First-principles data

formula & space group & system & method & calculated band gap Eg [eV] \\
\hline
La4Au3Ge & Pmm2 & - & r2SCAN+SOC & 0.00 \\
RuCoAg2Al6 & P3m1 & on the lattice of RuCoCu2Al6 & HSE12 & 0.00 \\